crystal	system	method	remark	energy required to remove 2 H as free atoms, with E_F at the CBM of amorphous InGaZn4O7 [eV]
V_O with 2 added H near the a-HfO2/a-InGaZn4O7 interface	0.9 Å from interface 2 on the amorphous InGaZn4O7 side	HSE06	one site in one model; includes a wider rearrangement of the stack; not checked against measurements	6.20
V_O with 2 added H near the a-Al2O3/a-InGaZn4O7 interface	6.4 Å from interface 1 on the amorphous InGaZn4O7 side	HSE06	one site in one model; the passivant doesn't stay bonded at the defect; a nearby site is lower; a lower state of another sort isn't counted; includes a wider rearrangement of the stack; not checked against measurements	5.63